Calculated properties

According to HSE, the (100) surface plane of TaNi5 (Cmmm, no. 65) (film 7.2 angstroms in thickness) has a WF of 4.53 eV.
At the r²SCAN level, a substitutional lead impurity at the copper site in stannite-type Cu2HgSnS4 (1 in every 8 substituted) shows a cell parameter a of 5.694 Å, a c lattice constant of 11.11 Å, a doped-site bond distance d_avg, averaged over the 4 nearest neighbours of 2.787 Å and a per-atom volume change ΔV/V_0 of 5.513 %.
According to vdW-DF2, the (010) surface plane of Cu2GeO3 (Cc, no. 9) (film 5.3 angstroms in thickness) has an EA of 5.11 eV.
At the LDA level, the (100) surface of YScSb (P4/nmm) (6.4 Å film) shows a theoretical bandgap of 0.00 eV.